DFT results

amorphous SiO2 with 4.1 OH per nm², band of the bend of OH bonded to Si (mixed with the Si-O stretch of OH bonded to Si; O-C stretch of CH3 bonded to O; 2 modes per cell) at the reacting site after the step O-H* + Si(nPr)(OMe)3 → O-Si(nPr)(OMe)2* + MeOH, 1.5 nm² cell by PBEsol (remark: not checked against measurements; one small patch, and a learned potential made the glass; another conformer than in r2SCAN+rVV10; the product may have lower forms; rough, from few k-points) → sum of the two in-plane components of the infrared intensity per cell 300 km/mol